Computed values

Formula & Symmetry & Theory & Atomic volume [A^3/atom] \\
\hline
Nd8Cr7OsO24 & P-1 & r²SCAN+U & 11.7 \\
Mg$_2$CdZn$_2$Se$_5$ & C2, no. 5 & r²SCAN+rVV10 & 25.0 \\